Calculated properties

Q: What does rev-vdW-DF2 give for solid Ti(C12H24N3)2Cl2 (C12H24N3 has SMILES CC(C)N=C([N-]C(C)C)N1CCCCC1) (molecular crystal, sp. gr. P-1, Z(primitive) = 2)?
A: The mean Ti-Cl bond length is 2.337 angstrom, the mean Ti-N bond length is 2.092 angstrom, the shortest non-bonded Cl...H distance between molecules is 2.73 angstrom, the closest approach of hydrogen atoms in different molecules is 2.14 angstrom and the shortest non-bonded C...H distance between molecules is 2.72 angstrom.